- pristine In0.5Ga0.5As(110), surface As atom (bonded to 2 Ga and In, and to Si of the adsorbate; 0.5 Å below the adsorbate-free surface's top heavy atom) beside reacted SiCl4 (split into Cl3Si (on As) and Cl (on Ga)), coverage 0.69 × 10¹⁴ cm⁻²: PBEsol ΔSCF on r2SCAN+rVV10 geometries (remark: its lab check passed, but had no case like this; the alloy is an ordered stand-in; other products may be lower) XPS chemical shift of As 3d5/2 from the substrate component 0.58 eV